r²SCAN on HSE06 geometries predicts that a Cl atom occupying an O lattice site complexed with an Al atom occupying a Zr lattice site in monoclinic zirconia (No. 14) (charge -1, spin 1/2, on the O site with 3 Zr at a mean 2.09 Å, about C1 symmetry, nucleus: Zr with 6 O at 2.11 to 2.29 Å and 1 Cl at 2.52 Å, with the most spin) has a net spin within the atom's Voronoi cell of 0.317 electrons.
HSE06 hybrid DFT gives a vanadium atom occupying a Si lattice site complexed with a P atom occupying a Si lattice site in 4H-silicon carbide (No. 186) (4H polytype, charge 0, spin 1, on the quasi-cubic site of Si and the quasi-cubic site of Si, about C1 symmetry, nucleus: Si with 4 C at 1.85 to 1.90 Å, 3.09 Å from the atom with the most spin) a net spin within the atom's Voronoi cell of 0.009 electrons, a site-projected net spin of s character (PAW sphere) of 0.003 electrons, a Np↑ − Np↓ in the atom's PAW sphere of 0.005 electrons and an integrated d spin density inside the atomic PAW sphere of -0.001 electrons.
DD-PBE0 on HSE06 geometries gives an Ir atom occupying an Al lattice site in alpha-alumina (No. 167) (charge -3, spin 1/2, about C1 symmetry, nucleus: Al with 3 O at 1.79 to 1.81 Å, 2.34 Å from the atom with the most spin) (remark: this charge is never the stable one) a net spin within the atom's Voronoi cell of -0.007 electrons.
PBEsol on HSE06 geometries gives a vacant O site complexed with a Zr atom occupying an Y lattice site in C-type yttrium oxide (charge 0, spin 1/2, on the Y site with 6 O at a mean 2.28 Å, about C1 symmetry, nucleus: Y with 5 O at 2.26 to 2.32 Å, 3.75 Å from the atom with the most spin) a net spin within the atom's Voronoi cell of 0.142 electrons.
HSE06 hybrid DFT gives a substitutional In impurity complexed with a substitutional Au impurity in diamond cubic silicon (No. 227) (charge +1, spin 1/2, about Cs symmetry, nucleus: Si with 4 Si at 2.35 to 2.36 Å, 3.73 Å from the atom with the most spin, mean of 2 alike) a net spin within the atom's Voronoi cell of 0.028 electrons, a site-projected net spin of s character (PAW sphere) of 0.002 electrons, a Np↑ − Np↓ in the atom's PAW sphere of 0.012 electrons and an integrated d spin density inside the atomic PAW sphere of 0.001 electrons.
DD-PBE0 on HSE06 geometries gives Ti on Ga's site in zinc-blende GaP (F-43m) (charge 0, spin 1/2, about D2 symmetry, nucleus: Ga with 4 P at 2.36 to 2.37 Å, 3.88 Å from the atom with the most spin, mean of 4 alike) a net spin within the atom's Voronoi cell of -0.001 electrons.
HSE06 hybrid DFT gives a vacant N site complexed with a Cd atom occupying a Ga lattice site in wurtzite gallium nitride (No. 186) (charge +1, spin 1/2, about Cs symmetry, nucleus: Cd with 3 N at 2.17 to 2.18 Å, part of the defect and with the most spin) (remark: this charge is never the stable one) a net spin within the atom's Voronoi cell of 0.174 electrons, a site-projected net spin of s character (PAW sphere) of 0.018 electrons, a Np↑ − Np↓ in the atom's PAW sphere of 0.052 electrons, an integrated d spin density inside the atomic PAW sphere of 0.006 electrons and a f-projected spin magnetization within the atom's PAW sphere of 0.001 electrons.
r²SCAN on HSE06 geometries gives Se on N's site in β-Si3N4 (P63/m) (charge -2, spin 1/2, on the N site with 3 Si at a mean 1.74 Å, about C1 symmetry, nucleus: Si with 4 N at 1.70 to 1.75 Å, 5.51 Å from the atom with the most spin) (remark: this charge is never the stable one) a net spin within the atom's Voronoi cell of 0.005 electrons.